Formula  Space group  System  Functional  Remark  Result
alpha-beryllium monoxide  -  B(Be)–B(Be), energetically preferred configuration in each charge state  r²SCAN  the pair may not be bound; not checked against measurements  lowest principal value of the elastic dipole (positive if it expands the crystal) (charge +2, Fermi level at the valence band top) -9.0 eV; middle principal value of the elastic dipole (positive if it expands the crystal) (charge +2, Fermi level at the valence band top) -8.8 eV; highest principal value of the elastic dipole (positive if it expands the crystal) (charge +2, Fermi level at the valence band top) 3.5 eV
bare InAs(111)B-(2×2)  -  reaction Zn(CH3)2(g) → ZnCH3* + CH3* (dissociative adsorption) at two atoms of one trimer (bare As and bare As), slab model with a 1.92 nm² lateral cell  RPBE//r2SCAN+rVV10  not checked against measurements; other bonds change too  reaction energy (from the separated reactants to the product) 0.56 eV
bond scission of adsorbed CH2CNH that gives CHCNH* and H* on platinum (111)  -  -  harmonic transition-state theory on rev-vdW-DF2  this method missed its lab check on barriers  log10 of the forward rate constant in s⁻¹ (200 °C) 6.7; log10 of the forward rate constant in s⁻¹ (300 °C) 7.9; log10 of the forward rate constant in s⁻¹ (400 °C) 8.8; log10 of the backward rate constant in s⁻¹ (300 °C, per site at unit coverages) 6.2; log10 of the reaction probability per collision from the gas (300 °C) 0.0
α-cristobalite SiO2(101) with 4.9 single silanols per nm²  -  reaction Si-O-H* + SiH(NMe2)3 → Si-O-SiH(NMe2)2* + HNMe2 (next cycle's ligand exchange; following O-H* + SiCl4 → O-SiCl3* + HCl and then O-SiCl3* + H2O → O-SiCl2(OH)* + HCl and then O-SiCl2(OH)* + H2O → O-SiCl(OH)2* + HCl and then O-SiCl(OH)2* + H2O → O-Si(OH)3* + HCl; the grafted Si is bonded to one O of the surface), 1.63 nm² cell  transition-state theory on r2SCAN+rVV10  this method missed its lab check on barriers  log10 of the rate constant of crossing the barrier in s⁻¹ (from the adsorbed state, 100 °C) 2.8; log10 of the rate constant of crossing the barrier in s⁻¹ (from the adsorbed state, 200 °C) 5.0; log10 of the rate constant of crossing the barrier in s⁻¹ (from the adsorbed state, 300 °C) 6.3; log10 of the rate constant of crossing the barrier in s⁻¹ (from the adsorbed state, 400 °C) 7.3
molybdenum (Mo)  Im-3m  random substitution of molybdenum by fluorine, 6.0 for every 100 atomic sites of the perfect crystal  PBEsol  many defects may have changed form on relaxing  density of states at the Fermi level 0.63 states/(eV atom)
H diffusion along the coincidence interface of Mo(110) with N-terminated wurtzite AlN(000-1)  -  6:5 supercell match, relative rotation 19.5°, with the strain (1.4% and -0.6%) applied to AlN  RPBE  the same calculation in r2SCAN missed its lab check; an idealized interface  segregation energy from its most stable site in bulk Mo (negative if bound) -0.52 eV
4H-carborundum  P6_3mc  P(Si)–V(C), hexagonal (h) Si site and quasicubic (k) C site, spin moment 0 μB (q = +3) and 1 μB (q = +2), metastable at q = +2  HSE06  the pair isn't bound at some charges; such energies were too low in their lab check  vertical emission energy if radiative (electron capture at charge +3) 1.96 eV; vertical photoionization energy (electron release from charge +2) 3.01 eV; vertical emission energy if radiative (hole capture at charge +2) 0.13 eV; vertical photoionization energy (hole release from charge +3) 1.18 eV
bare (100) face of W  -  one impact of a neutral 8 eV He atom, normal incidence, impact line 1.29 Å from one top W atom and 1.64 Å from another top W atom, slab at 0 K, at peak force on the projectile  RPBE on r2SCAN geometries  not checked against measurements; one trajectory, not a mean  potential energy (relative to the slab at rest and the projectile far away) 4.20 eV
gaseous Ru(C2H4)  -  name: (ethylene)ruthenium  binary-encounter-Bethe (BEB) theory on G0W0 levels//ωB97X-D3(BJ)  not checked against measurements  total electron-impact ionization cross section at 50 eV 14.7 Å²; total electron-impact ionization cross section at 70 eV 15.0 Å²; total electron-impact ionization cross section at 100 eV 14.4 Å²; total electron-impact ionization cross section at 200 eV 11.2 Å²; total electron-impact ionization cross section at 500 eV 6.55 Å²; total electron-impact ionization cross section at 1000 eV 3.96 Å²
α-aluminum(III) oxide  R-3c  C(O)–C(O), energetically preferred configuration in each charge state  DD-r2SCAN  the supercell may bias an open shell's anisotropy; not checked against measurements  slope of the formation energy with tensile biaxial strain in the (001) plane (charge 0) -319 meV/%; slope of the formation energy with tensile strain under uniaxial stress along [100] (charge 0, minimum over orientations) -146 meV/%; slope of the formation energy with tensile strain under uniaxial stress along [100] (charge 0, maximum over orientations) -70 meV/%
titanium trialuminide (TiAl3)  I4/mmm  bound P–vacancy pair, with the vacancy on the Al site,, lowest-energy Al site, P coordinated by 4 Ti and 8 Al, vacancy formation energy included, P from PH3 releasing H2, Al referenced to the pure element  r²SCAN  not checked against measurements  solution energy (without zero-point energy) -0.46 eV; solution energy (with zero-point energy) -0.65 eV
bare (10-10) facet of hexagonal wurtzite ZnO  -  Zr atom (in C6H18N3Zr; bonded to 3 N, and to 2 O of the surface) of the adsorbed product of the step Zr(NMe2)4 → Zr(NMe2)3* + NMe2*, coverage 0.75 × 10¹⁴ cm⁻²  HSE06 ΔSCF on r2SCAN+rVV10 geometries  not checked against measurements; the product may have lower forms; less sure for a transition metal in a compound  core-level Zr 3d5/2 binding-energy shift (relative to Zr bonded to 4 N in gaseous Zr(NMe2)4) 1.41 eV
aqueous-phase B–N bond cleavage of B(NH2)(OH)–NHB(NH2)2 by molecular HF (cluster model of boron nitride)  -  3 extra explicit H2O, [etchant] = 1 M, associative pathway  LC-ωPBE-D3(BJ)/SMD//B3LYP-D4  this method missed its lab check; probably overstates the barrier, as another protonated group would leave first  Gibbs energy barrier at 25 °C (largest rise from the reactants or any minimum reached first) 43.3 kJ/mol; log10 of the Eyring rate per bond in s⁻¹ (25 °C, 1 mol/L of etchant) 5.2
CH3OH* → CH3O* + H* on Cp-precovered Ir(211) (1.6 Cp/nm²)  -  slab area 1.82 × 10⁻¹⁴ cm² per cell  harmonic transition-state theory on r2SCAN+rVV10//rev-vdW-DF2  the same calculation in rev-vdW-DF2 missed its lab check on clean surfaces' barriers  log10 of the forward rate constant in s⁻¹ (200 °C) 8.6; log10 of the forward rate constant in s⁻¹ (300 °C) 9.3; log10 of the forward rate constant in s⁻¹ (400 °C) 9.9; log10 of the backward rate constant in s⁻¹ (300 °C, per site at unit coverages) 1.2
gaseous TiClBr2  -  name: dibromochlorotitanium  G0W0@ωB97X-D3(BJ)//ωB97X-D3(BJ)  not checked against measurements  binding energy of occupied level 1 (counted from the highest, with levels of like energy grouped) 9.6 eV; binding energy of occupied level 2 (counted from the highest, with levels of like energy grouped) 11.0 eV; binding energy of occupied level 3 (counted from the highest, with levels of like energy grouped) 11.5 eV; binding energy of occupied level 4 (counted from the highest, with levels of like energy grouped) 11.5 eV; binding energy of occupied level 5 (counted from the highest, with levels of like energy grouped) 11.7 eV; binding energy of occupied level 6 (counted from the highest, with levels of like energy grouped) 12.2 eV
aqueous cleavage of the Zn-O bond of Zn(OH)(H2O)2-OZn(OH)(H2O)2 (a cluster model of an oxide of In, Ga, Zn or Sn, such as IGZO or ITO) by acetic acid  -  pathway with the entering group first bound to the metal, at 1 M etchant with 3 more explicit waters  ωB97M-V/SMD//B3LYP-D4  this method missed its lab check; the metal has fewer neighbors than in many solids, so may react far more easily than its film; the metal may hold too few waters; ωB97M-V's barriers on metals are below measured ones; forms with a further bridge, which can be much lower, were left out  gas-phase electronic part of the Gibbs energy barrier at 25 °C 2.6 kJ/mol; continuum solvation part of the Gibbs energy barrier at 25 °C 29.3 kJ/mol; zero-point part of the Gibbs energy barrier at 25 °C -0.3 kJ/mol; thermal enthalpy part of the Gibbs energy barrier at 25 °C -4.7 kJ/mol; entropic (-TΔS) part of the Gibbs energy barrier at 25 °C 8.9 kJ/mol
reaction Cu(acac)2(g) → Cu(s) + 3/2 Hacac(g) + 1/2 CH2CO(g) + 1/2 C2H2(g) + 1/2 CO(g)  -  Hacac: acetylacetone (enol), acac: acetylacetonate  RPBE//rev-vdW-DF2  this method missed its lab check, putting depositions too far uphill  electronic reaction energy 1.36 eV; reaction free energy with each gas at 1 bar (200 °C) -0.38 eV; reaction free energy with each gas at 1 bar (300 °C) -0.71 eV; reaction free energy with each gas at 1 bar (400 °C) -1.03 eV
hexafluoroacetylacetone (enol) adsorbed on a free monolayer of WS2  -  molecularly adsorbed at 0.72 per nm²  r2SCAN+rVV10  not checked against measurements  adsorption energy (negative if bound) -0.58 eV
the aqueous oxidation of the Si-Si bond of Si(OH)-Si at a corner of a ten-atom cage cut from silicon and capped with H, as on a (111) face (a cluster model of silicon) by H2SO5  -  3 further explicit waters, etchant at 1 mol/L, its parts already together, multistep oxidation  ωB97M-V/SMD//B3LYP-D4  this method missed its lab check; in ωB97M-V/SMD it lies below a neighboring minimum, so is no barrier from that side  Gibbs energy of the first transition state relative to the separated reactants (Si-O forms and 2 H transfers, 25 °C) 81.3 kJ/mol
non-crystalline Ga-Zn oxide of metal composition Ga:Zn = 5:1  -  O atom (bonded to 2 Ga and 2 Zn; 3.90 Å from the defect) at an O vacancy (charge 0; the missing O was bonded to 3 Ga; nearest metals Ga at 1.3 Å, Ga at 1.4 Å, Ga at 3.0 Å, Ga at 3.2 Å and Ga at 3.5 Å)  LAK on r2SCAN geometries  such values missed their lab check; a learned potential made the glass; includes a lasting rearrangement of the glass  quadrupole coupling C_Q of ¹⁷O 4.28 MHz
LaF3 (0001) surface  -  ligand transfer F* + CF3COOH → CF3COO* + HF, which hands CF3COO to a top La atom (originally bonded to 9 F), periodic surface cell, 1.33 nm² in area  r2SCAN+rVV10  this method missed its lab check on barriers; a lower path may exist; the barrier may be largely the molecule's release from another site; the saddle covers only part of the step; the saddle may be that of another motion  activation barrier (from the adsorbed state) 0.52 eV; transition-state energy (relative to the separated reactants) -0.63 eV; reverse barrier (from the adsorbed products) 0.36 eV; overall barrier (largest rise from any state to a later one, desorption included) 0.88 eV
reaction cyclo[C(CH3)(SiH2)CHCHCHCH]* → cyclo[C(CH3)(SiH)CHCHCHCH]* + H* on Si-terminated HfSi(210) (axes b < c < a)  -  -  harmonic transition-state theory on r2SCAN+rVV10//rev-vdW-DF2  the same calculation in rev-vdW-DF2 missed its lab check on barriers  log10 of the forward rate constant in s⁻¹ (200 °C) 10.6; log10 of the forward rate constant in s⁻¹ (300 °C) 11.3; log10 of the forward rate constant in s⁻¹ (400 °C) 11.7; log10 of the backward rate constant in s⁻¹ (300 °C, per site at unit coverages) 10.4
amorphous In-Ga-Zn oxide (In:Ga:Zn = 1:2:1)  -  O atom (bonded to 1 In, 1 Ga and 1 Zn; 3.12 Å from the defect) at an O vacancy holding one H (charge -1; as H on metal; the missing O was bonded to 2 In and 1 Ga; nearest metals Zn at 1.6 Å, Ga at 1.7 Å, In at 2.3 Å, In at 2.5 Å and In at 3.7 Å)  r²SCAN  such values missed their lab check; a learned potential made the glass; metals trap two of the electrons, and in HSE06 such forms are almost never as stable as charge +1  quadrupole coupling C_Q of ¹⁷O 5.45 MHz; field-gradient asymmetry η 0.10
Ru(tmm)(CO)3(ads) → Ru(CO)3(ads) + tmm(ads) on O-precovered (8.9 per nm²) Ru(10-15)  -  1.69 nm² cell, tmm: trimethylenemethane  optB88-vdW//rev-vdW-DF2  the same calculation in rev-vdW-DF2 missed its lab check on clean surfaces' barriers; the layer rearranges into a higher form than its reference, and a lower one may exist; an adsorbed state may be short-lived; the layer has a lower arrangement that the search missed; the search may have missed a lower arrangement of the layer  activation barrier from the adsorbed reactant 1.04 eV